Calculated properties

At the HSE12+SOC level, the (110) TiPtO$_{4}$ surface (I4$_{1}$md, tetragonal) (13.8 Å thick) shows an E$_{vac}$ − E$_{VBM}$ of 8.3 eV.
At the MACE-MPA-0 (machine-learned potential) level, Mg substituting for In in LaNiIn (P31m) (1 in 9) shows a ΔE$_{sub}$ of 0.6 eV.
According to GGA-PBEsol, the (101) Sr$_{4}$Ca$_{3}$ surface (I4/mmm, tetragonal) (9.1 Å thick) has a WF of 2.6 eV.
According to HISS, VPO$_{5}$ (P4/nmm, tetragonal) has an average electron effective mass of 2.30 mₑ.
At the HSE06+D3(BJ) level, a zinc-on-indium substitution (site 3 of 3) in In$_{3}$GaSe$_{4}$ (Cm, monoclinic) (1 in every 12 substituted) (remark: doubtful: it includes the strain energy of another functional's geometry) shows a ΔE$_{sub}$ of 0.8 eV.
According to PET-OMAD-S (machine-learned potential), the (11$\bar{2}$0) Cd$_{4}$ZnSTe$_{4}$ surface (R3m, rhombohedral) (6.6 Å thick) has a surface energy σ of 0.3 J/m^2.
According to DFT-LDA, the (110) surface of pyrite-type PbO2 (Pa-3) (3.8 Å film) has a conduction band minimum below the vacuum level of 6.9 eV.
According to N12, a neutral nickel-on-germanium antisite (site 2 of 4) in Pt$_{3}$Ni$_{5}$Ge$_{5}$Si$_{3}$ (Cm, monoclinic) (32-atom supercell) (remark: doubtful: the average over energy may be far from the value at the Fermi level itself, and can even change the other way) has a density of states within about 0.4 eV of the Fermi energy of 0.434 states/eV per atom.
According to rVV10, a scandium-on-tungsten substitution in 2H-WTe$_{2}$ (1 in every 8 substituted) (remark: doubtful) has a total magnetic moment per cell of 0.352 μB and a maximum local spin moment of 0.073 μB.
According to HSE, La$_{3}$Al$_{3}$Ga$_{2}$SnO$_{14}$ (P321, trigonal) has a density ρ of 5.491 g/cm^3, a mean nearest-neighbour (NN) spacing of 1.881 Å, a unit cell dimension a of 8.202 Å, a c-axis length of 5.086 Å, an average distance between Ga and its 4 nearest neighbours of 1.833 Å and an average distance between Al and its 4 nearest neighbours of 1.780 Å.
According to rev-vdW-DF2, a neutral Zn-on-Ge antisite in Ru4Zn2SnGe (P4/mmm) (32-atom cell, from the pure elements) (remark: doubtful: it includes the strain energy of another functional's geometry) has a formation energy of 0.9 eV.
According to MACE-MPA-0 (machine-learned potential), the (110) MgLa$_{3}$Y$_{2}$ surface (P4/mmm, tetragonal) (10.3 Å thick) has a surface energy σ of 0.7 J/m^2.